DFT results

According to r²SCAN, HfRh2IrB [P4/mmm] (remark: metallic, and in good metals electrons carry most of the heat) has a bulk over shear modulus of 2.25, a longitudinal sound speed of 5.39 km/s, a transverse sound speed of 2.84 km/s, a mean sound speed of 3.18 km/s, a Debye temperature of 394 K and a minimum lattice thermal conductivity of 1.1 W/(m K).
At the r2SCAN+rVV10 shifted to the HSE06 gap level, C4H14N3O12S2Tb [P-1, #2] (remark: 4f levels left out) shows an onset of direct absorption at 1 per μm of 4.77 eV, a calculated onset above band gap of 0.12 eV, an onset of direct absorption at 10 per μm of 6.45 eV, a direct absorption at 589 nm of 0.00 per μm and an efficiency of an ideal solar cell 0.5 μm thick by direct absorption of 0.0 %.
According to r²SCAN, DyAuSn [P63mc, #186] has a reflectance (450 nm) of 56 %, a reflectance (550 nm) of 56 %, a reflectance (633 nm) of 56 % and a reflectance (650 nm) of 55 %.
According to r²SCAN, ScTiRh2 [P4/mmm, #123] has an energy of formation of -0.93 eV per atom.
At the r²SCAN level, Sc4AuGa3 [Pmm2, #25] shows an electrons per atom (filled shells, Ga 4p) of 2.6 and a band centre from the Fermi level (filled shells, Ga 4p) of -2.38 eV.
At the r²SCAN level, FeNi5Zn4 [P4/mmm] shows a states at the Fermi level of 0.35 per eV per atom.
According to r²SCAN, ScZnAl2 [Cmcm] has a volume of 16.8 Å³ per atom.
At the r²SCAN level, SrZn5Ga7 [Imm2, #44] shows a reflectance (450 nm) of 81 %, a reflectance (550 nm) of 79 %, a reflectance (633 nm) of 81 % and a reflectance (650 nm) of 81 %.